Within r²SCAN+U, monoclinic Al1 As2 Cu2 Ga1 O10 (space group P21) is found to have a calculated band gap of 2.73 eV. Within DFT (r2SCAN), rhombohedral Ba1 Mg1 O8 S2 (space group R-3) is found to have a hole mass (in the ab plane) of 3.9 m_e and a hole mass (along c) of 10 m_e.